formula, case, method, electron work function (EWF) with adsorbate [eV]
bare Ru(0001) surface, "intact adsorbed 3-hexyne, at a coverage of 0.99/nm²", r2SCAN on r2SCAN+rVV10 geometries, 4.11